First-principles data

1. thermal ALD, film: CoSi, starting surface: CoSi(100), mixed Co/Si termination, pulse sequence: CoCl2, Si2H6, doses: 10 Pa for 2 s then 100 Pa for 10 s, with 5 s purges: a mean-field microkinetic model on RPBE//rev-vdW-DF2 (worse than guessing on published processes) (remark: this model missed its lab check; growth from the precursor alone may be false; some by-products' volatility is assumed; self-limited growth, off the film's composition; the amount may depend on the film's assumed reach) net growth per cycle (GPC) of Co at 400 °C 26 atoms/nm², net growth per cycle (GPC) of Si at 400 °C 52 atoms/nm²
2. gaseous GeH2(NCMe), name: (acetonitrile)dihydridogermanium: ωB97M-V//ωB97X-D3(BJ) (remark: not checked against measurements) IP_vert 7.68 eV, adiabatic ionization energy 7.10 eV, adiabatic EA with the anion optimized to a complex of weakly interacting fragments 0.86 eV, anion VDE (anion is a weakly bound complex of fragments) 1.49 eV